Simulation summary

r²SCAN shifted to the HSE06 gap predicts that Am3O4Br (space group Cmcm) has a theoretical absorption onset relative to the band gap of 0.03 eV, a direct absorption edge (α = 10 μm⁻¹) of 2.66 eV, a direct optical absorption coefficient α at λ = 589 nm of 0.00 per μm and a limiting efficiency of a 0.5-micrometre-thick solar cell based on the direct absorption spectrum of 10.2 %.